At the r²SCAN level, the Σ33 (225)[1-10] symmetric tilt grain boundary in fcc Cu (remark: this method missed its lab check; may include another fault beside the boundary; may depend on the cell's size) shows a grain boundary energy of 0.598 J m-2.

According to GGA-PBEsol, the (20-25)[1-210] symmetric tilt grain boundary in hcp Hf (remark: the same calculation in r2SCAN missed its lab check; a lower structure may exist) has a grain boundary energy of 0.669 J m-2.